Computed values

Q: What does PBE give for NaCl-type gallium mononitride?
A: The mass per unit volume is 7.126 g/cm³, the mean nearest-neighbour (NN) spacing is 2.137 Å, the lattice parameter a is 4.273 Å and the mean bond length between the Ga site and its 6 nearest neighbours is 2.137 Å.
In experiments on GaN (wurtzite, P63mc), the density is 6.15 g/cm³.

Task: estimate the CHGNet 0.3.0 (machine-learned potential) result for WZ aluminium arsenide (at the lattice parameters of GaAs).
Answer: elastic stiffness coefficient c44 18.89 GPa, ν_VRH 0.395, longitudinal wave velocity of the polycrystalline aggregate 4.607 km s⁻¹, aggregate shear-wave velocity V_S 1.917 km s⁻¹ and elastic-constant Debye temperature T_D 223.9 K
Experimentally, unstrained AlAs (F-43m) has a Poisson's ratio of 0.27 and a longitudinal speed of sound of 5.7 km/s (approximate, derived from GaAs/AlAs superlattice line frequencies with elastic model, along growth axis, Raman folded acoustic phonons). Experimentally, unstrained AlAs (sphalerite, F-43m) has a Debye temperature of 417 K.

Task: estimate the CHGNet 0.3.0 (machine-learned potential) result for NaNbS₂ (#194) ((112̄0) plane strained biaxially by +3%).
Answer: strain energy 7.340 meV per atom and average of the two in-plane principal stresses (tension taken as positive) 2.123 GPa

Task: estimate the optB88-vdW result for In2GaAl3P6 (P-4m2) (-3% biaxial strain in the (110) plane, other dimensions held).
Answer: effective mass of electrons 0.34 mₑ